## tetragonal Al1 Au1 Pd2 (P4/mmm, #123)
AM05 results
remark: without LO-TO splitting
highest Γ-point phonon frequency: 330 cm^-1

## hexagonal Al1 Ga1 Hf6 (P-6m2, #187)
SevenNet-0 (machine-learned potential) results
remark: without LO-TO splitting
highest Γ-point phonon frequency: 210 cm^-1

## tetragonal Mg1 O12 Sr3 Zr4 (P-42m, #111)
rigid-ion Morse (force field) results
remark: without LO-TO splitting
highest Γ-point phonon frequency: 957 cm^-1

## MgCdZn2O4 (I-4m2)
MACE-MPA-0 (machine-learned potential) results
remark: without LO-TO splitting
highest Γ-point phonon frequency: 475 cm^-1

## Ti4WN5 (I4/mmm)
MACE-MPA-0 (machine-learned potential) results
remark: without LO-TO splitting
highest Γ-point phonon frequency: 524 cm^-1

## tetragonal Ga3 Hf1 Pt4 Sr2 (P-4m2, #115)
SevenNet-l3i5 (machine-learned potential) results
remark: without LO-TO splitting
highest Γ-point phonon frequency: 187 cm^-1

## monoclinic As1 Ba2 Ge1 Sb1 (P21/m, #11)
PET-OMat-S (machine-learned potential) results
remark: without LO-TO splitting
highest Γ-point phonon frequency: 228 cm^-1

## orthorhombic Al1 Cu3 Ti1 (Cmcm, #63)
EAM (force field) results
remark: without LO-TO splitting
highest Γ-point phonon frequency: 287 cm^-1

## tetragonal F4 Xe1 (I4/m, #87), at p = 2 GPa
HSE06+D3 results
remark: without LO-TO splitting
highest Γ-point phonon frequency: 575 cm^-1

## rhombohedral Ag1 Ni1 Si1 Sr1 (R3m, #160)
SevenNet-l3i5 (machine-learned potential) results
remark: without LO-TO splitting
highest Γ-point phonon frequency: 303 cm^-1

## Ti2Fe2RhPdAl2 (P-4m2)
PET-OMat-S (machine-learned potential) results
remark: without LO-TO splitting
highest Γ-point phonon frequency: 390 cm^-1

## cubic Ir7 Ta1 (Fm-3m, #225)
PET-OMat-S (machine-learned potential) results
remark: without LO-TO splitting
highest Γ-point phonon frequency: 195 cm^-1

## orthorhombic Re4 Si1 Ta3 (Pmmm, #47)
PET-OMat-S (machine-learned potential) results
remark: without LO-TO splitting
highest Γ-point phonon frequency: 297 cm^-1

## tetragonal Hg2 Pb2 Se1 Te3 (P-4m2, #115)
PET-OMAD-S (machine-learned potential) results
remark: without LO-TO splitting
highest Γ-point phonon frequency: 144 cm^-1

## FeRhAl2 (P4/mmm)
DFT (r2SCAN) results
remark: without LO-TO splitting
highest Γ-point phonon frequency: 386 cm^-1

## MgCd2Cu2O5 (Cm)
PET-OMat-S (machine-learned potential) results
remark: not the ground state; without LO-TO splitting
highest Γ-point phonon frequency: 525 cm^-1